Computed values

With PBEsol, we obtain for TaAgCuAl (P4mm) an E$_{form}$ of -0.1 eV/atom.